Calculated properties

[r2SCAN+rVV10] Pt(111) (clean surface), surface Pt atom (bonded to 9 Pt, and to W of the adsorbate; 0.1 Å above the adsorbate-free surface's top heavy atom; one of 3 alike) beside the adsorbed product of the step WCl4* → WCl3* + Cl* (earlier: WCl5 dissociates at its bond to Cl), at a coverage of 0.94/nm² (remark: the program warned about the relaxation's electronic state; the product may have lower forms): shortest bond length Pt-Pt = 2.70 Å, longest bond length Pt-Pt = 2.88 Å, bond length Pt-W (to the adsorbate) = 2.55 Å